Computed values

GGA-PBEsol gives Ge1 Pd2 Si1 [#26] an a-axis lattice constant of 3.516 Å, a unit-cell parameter b of 6.147 Å, a unit-cell edge length c of 5.620 Å, a crystal density of 8.573 g/cm^3, a mean NN distance of 2.451 Å and a shortest interatomic contact of 2.417 Å.

r²SCAN predicts that Zr replacing Ti (Zr_Ti) (site 4 of 4) in C1 N6 Ti7 [#166] (4.76% Zr) has an a-axis lattice constant of 3.016 Å, a unit-cell edge length c of 51.75 Å, an average of the 6 shortest interatomic distances from the doping site of 2.196 Å and a relative change in mean atomic volume of 1.422 %.

GGA-PBE gives Cu substituting for Ni in NiAl [P4/mmm] (under -1% of biaxial strain in the (001) plane, 1 in 16) an a-axis lattice constant of 2.864 Å, a unit-cell edge length c of 2.946 Å, an average of the 8 shortest interatomic distances from the doping site of 2.534 Å and a relative change in mean atomic volume of 0.420 %.

GGA-PBE gives N replacing O (N_O) (site 1 of 2) in Ba1 O6 Sr1 Zr2 [#121] (16.7% N) an a-axis lattice constant of 5.887 Å, a unit-cell edge length c of 8.645 Å, an average of the 2 shortest interatomic distances from the doping site of 2.190 Å and a relative change in mean atomic volume of 1.883 %.